{"compound": "rhombohedral Pb4Sn3Se7", "space_group": "R-3m, No. 166", "method": "r²SCAN", "E_form [eV/atom]": -0.58}